First-principles data

We ran rev-vdW-DF2 on O in a subsurface interstitial site below the mixed Ru–Si terminated (110) face of RuSi in the CsCl structure (9.6 O/nm² adlayer (7 per cell), weakest-bound atom placed in its most stable position at most 2.15 Å beneath the surface, all others adsorbed) (remark: the layer reconstructs the surface, and other reconstructions may be lower; a whole plane shifted sideways, so it may depend on the slab's size; metastable, as a structure with another adatom moved lies lower) and found that its height of O above the clean surface's top atoms is -0.17 Å, its distance from O to the nearest Si is 1.66 Å, its distance from O to the nearest Ru is 2.11 Å, its distance from O to the nearest other O of the layer is 2.43 Å and its Bader charge of O is -1.34 e.
We ran rev-vdW-DF2 on Ti(0001) with subsurface interstitial O (O: 1.9 at./nm², strongest-binding site ≤ 2.15 Å deep) (remark: magnetic, but relaxed without spin) and found that its height of O above the clean surface's top atoms is -1.02 Å, its distance from O to the nearest Ti is 2.04 Å and its Bader charge of O is -1.46 e.
When subsurface interstitial O under the Sc-terminated ScSi(010) surface (axes c < a < b, 1.7 O atoms/nm², most stable site up to 2.15 Å deep) is calculated with rev-vdW-DF2 (remark: run without spin, though it may be magnetic), the height of O above the clean surface's top atoms is -2.14 Å, the distance from O to the nearest Si is 1.72 Å, the distance from O to the nearest Sc is 2.09 Å and the Bader charge of O is -1.55 e.
We ran rev-vdW-DF2 on Ni/Si-terminated NiSi(010) with O in a subsurface interstitial position (axes b < a < c, 1.7 O atoms/nm², most stable site up to 2.15 Å deep) and found that its height of O above the clean surface's top atoms is -1.73 Å, its distance from O to the nearest Si is 1.78 Å, its distance from O to the nearest Ni is 2.13 Å and its Bader charge of O is -1.65 e.
We ran rev-vdW-DF2 on O/Co(0001) (ferromagnetic) (2 O adatoms per cell (4.2 nm⁻²), the most weakly bound one in its preferred site while the rest remain adsorbed) and found that its height of O above the clean surface's top atoms is 1.20 Å, its distance from O to the nearest Co is 1.85 Å, its distance from O to the nearest other O of the layer is 4.28 Å, its Bader charge of O is -0.87 e and its change in the slab's magnetic moment is 0.0 μB.
When Rh(111) with subsurface interstitial O (14.2 O/nm² adlayer (8 per cell), weakest-bound atom placed in its most stable position at most 2.15 Å beneath the surface, all others adsorbed) is calculated with rev-vdW-DF2, the height of O above the clean surface's top atoms is -0.57 Å, the distance from O to the nearest Rh is 1.88 Å, the distance from O to the nearest other O of the layer is 2.57 Å and the Bader charge of O is -0.87 e.
We ran rev-vdW-DF2 on O/Ni(111) (ferromagnetic) (2 O adatoms per cell (4.2 nm⁻²), the most weakly bound one in its preferred site while the rest remain adsorbed) and found that its height of O above the clean surface's top atoms is 1.17 Å, its distance from O to the nearest Ni is 1.83 Å, its distance from O to the nearest other O of the layer is 4.28 Å, its Bader charge of O is -0.80 e and its change in the slab's magnetic moment is -0.8 μB.
When subsurface interstitial O under the stepped Ir(211) surface (the most weakly bound atom of an adsorbed layer of 5.5 O atoms/nm² (4 per cell), with the others left on the surface, most stable site 2.15 to 4.3 Å deep) is calculated with rev-vdW-DF2, the height of O above the clean surface's top atoms is -2.93 Å, the distance from O to the nearest Ir is 1.96 Å, the distance from O to the nearest other O of the layer is 4.67 Å and the Bader charge of O is -0.84 e.